Calculations on SiH2CH3 on nickel-terminated δ-Ni2Si(100) (axes b < a < c) with a pre-existing CH2CHCH2 coverage of 2.9 per nm² (1.05 nm² cell) with rev-vdW-DF2 (remark: the layer rearranges into a higher form than its reference, and a lower one may exist) yield a shortest bond from adsorbate Si to surface Ni of 2.25 Å, a shortest bond from adsorbate H to surface Ni of 1.62 Å, a C-H bond length within the adsorbate of 1.10 Å, a C-Si bond length within the adsorbate of 1.89 Å and a longest Si-H bond length within the adsorbate of 1.69 Å.